Hf3TeS5 [P31m]; rev-vdW-DF2; calculated smallest direct gap: 1.128 eV
Mg3SeTe2 [I-4m2]; HSE06; calculated smallest direct gap: 3.020 eV
ScNbF8 [Amm2]; evGW0@r2SCAN; calculated smallest direct gap: 8.823 eV; median energy of the optical transitions: 14.63 eV
CdZn3S3Te [R3m]; HSE06; calculated smallest direct gap: 2.029 eV
Mg2CdZnSe4 [I-42m]; PBEsol; calculated smallest direct gap: 1.585 eV
Mg3HgTi4N8 [P1]; BLYP; calculated smallest direct gap: 2.287 eV
Rb3SbTe4 [I-43m]; HSE06; calculated smallest direct gap: 1.523 eV; elastic constant C11: 19.86 GPa; elastic constant C12: 4.22 GPa; elastic constant C44: -0.74 GPa
KYbS2 [P63/mmc]; HSE06 (remark: 4f levels left out); calculated smallest direct gap: 4.165 eV; shear modulus (Hill average): 30.93 GPa; Young's modulus (Hill average): 76.43 GPa; elastic constant C11: 98.90 GPa; elastic constant C12: 28.85 GPa; elastic constant C13: 23.21 GPa